formula & symmetry & case & theory & remark & result \\
\hline
In vacancy close to the interface between HfO$_{2}$ and the In-terminated InAs(001) surface & - & 3.5 Å into the InAs from interface 2, the lower cation-terminated (001) face of InAs against HfO2, at a site bonded to 4 As & HISS & one site in one model; a nearby site is lower; a lower state of another sort isn't counted; not converged with the cell's size; the same calculation in HSE06 missed its lab check & effective electron correlation energy, U_eff, of the defect in charge state -2 -0.29 eV \\
reactant complex of the gas-phase reaction Ru(C2H5)Cp(CO) + Si(NH2)(OSiH3)3 → RuH(NHSi(OSiH3)3)(C2H5)Cp(CO) & - & singlet; second reactant: a molecular model of an amino group on oxide; surface modeled: silicon oxynitride & r²SCAN-D4//ωB97X-D3(BJ) & not checked against measurements & ΔH(298 K) relative to separated reactants -50.6 kJ/mol \\
Cl diffusion along the Σ11 (113)[1-10] symmetric tilt grain boundary in fcc Au & - & - & r2SCAN meta-GGA & this method missed its lab check & migration energy of the substitutional chlorine–gold vacancy complex along [1-10] 0.83 eV; migration energy of the substitutional chlorine–gold vacancy complex along [33-2] 1.07 eV; E$_{m}$(Cl_i) along [1-10], interstitial or interstitialcy 0.22 eV; E$_{m}$(Cl_i) along [33-2], interstitial or interstitialcy 0.33 eV \\
pentatitanium trisilicide (Ti$_{5}$Si$_{3}$) & P6$_{3}$/mcm, no. 193 & S trapped at a vacancy of Si, S coordination: 9 Ti + 2 Si & PBEsol on rescaled r²SCAN geometries & not checked against measurements & binding energy E$_{b}$ between the vacancy and the S interstitial (zero-point vibrations omitted, positive if binding is favourable) 1.73 eV; energy released when the vacancy captures an interstitial S atom (positive if exothermic, with r²SCAN zero-point correction) 1.74 eV \\
GaMe3 adsorbed on InP(100)-(2×2), ending in P dimers with one H each & - & non-dissociative adsorption, θ = 0.72 nm⁻² & r²SCAN+rVV10 & not checked against measurements; at best metastable, as a reacted form is lower in r2SCAN+rVV10 & binding energy to the surface (negative if bound) -0.96 eV \\
Si–N bond-breaking step in the wet etching of SiCN (modeled by the Si(CH$_{3}$)(OH)$_{2}$-NHSiH$_{3}$ cluster) by aqueous HF with HCl & - & associative reaction path, 1 M etchant as a preformed complex, 3 added explicit waters & r²SCAN-D4/SMD//B3LYP-D4 & this method missed its lab check; in ωB97M-V/SMD it lies below a neighboring minimum, so is no barrier from that side & relative free energy of TS2 at 25 °C (Si-N cleavage, separated reactants taken as zero) -9.7 kJ/mol \\
CHCHCHC adsorbed on Mo/Si-terminated tetragonal MoSi2(110) & - & - & rev-vdW-DF2 & - & q$_{ads}$ (Bader) -2.54 e; work function change upon adsorption at one adsorbate per 1.25 nm² -0.24 eV; upper end of the adsorbate's harmonic vibrational spectrum 3042 cm⁻¹ \\
bare m-ZrO$_{2}$(-111) surface & - & surface Zr atom (bonded to 6 O, and to Co of the adsorbate; 1.1 Å below the adsorbate-free surface's top heavy atom) beside intact adsorbed CoCp(CO)2, at a coverage of 0.75/nm² & r²SCAN ΔSCF on r²SCAN+rVV10 geometries & its lab check passed, but had no case like this; less sure for a transition metal in a compound & Zr 3d5/2 initial-state shift vs. the substrate line 0.08 eV \\
Mo(110) with no preadsorbed species & - & band of the rock of CH3 bonded to N (the 2nd highest in wavenumber of 4 such; one mode per cell) at the reacting site before the step NMe2* + H* → HNMe2 (earlier: HNMe2 dissociates at a bond to H), cell covering 1.1 square nanometres & DFT (PBEsol) & such values missed their lab check in r2SCAN+rVV10 & harmonic wavenumber 1072 cm⁻¹ \\
amorphous In-Ga oxide (In:Ga = 3:1) & - & In atom (bonded to 6 O; 3.62 Å from the defect) at interstitial H (charge -1; as H on metal; nearest metals In at 1.8 Å, Ga at 2.1 Å, In at 2.7 Å, In at 2.9 Å and In at 3.3 Å) & HSE06 on r²SCAN geometries & such values missed their lab check, which had only other elements; a learned potential made the glass; usually not the lowest form at this charge & QCC C_Q for In-115 -136 MHz \\
transition state of the gas-phase ligand metathesis of Co(CH$_{2}$CHCH$_{2}$)(CO)$_{3}$ with Al(C$_{2}$H$_{5}$)$_{3}$ yielding Co(C$_{2}$H$_{5}$)(CO)$_{3}$ and Al(CH$_{2}$CHCH$_{2}$)(C$_{2}$H$_{5}$)$_{2}$ & - & step 1 of 2 on the singlet surface & ωB97X-D3(BJ) & - & Co–C distance (bond broken in the reaction) 2.00 angstrom; cobalt-carbon bond order from Mayer analysis for the bond that the reaction breaks 0.98; Al–C distance (bond broken in the reaction) 1.98 angstrom; aluminum-carbon bond order from Mayer analysis for the bond that the reaction breaks 1.03; d(Co–C) for the bond formed by the reaction 3.31 angstrom; Co–C Mayer BO (bond made in the reaction) 0.04 \\
C & Fd-3m & B on C's site next to S on C's site, charge -1, atom: C with 3 C at 1.53 to 1.54 Å and 1 B at 1.55 Å, 1.5 Å from the defect & r²SCAN ΔSCF & such values missed their lab check; one k-point can split like atoms by about 0.3 eV & ΔE$_{B}$(C 1s) relative to the perfect crystal -1.98 eV; initial-state contribution to the C 1s core-level shift relative to the perfect crystal -1.97 eV; final-state term of the C 1s CLS (referenced to the defect-free bulk) -0.01 eV \\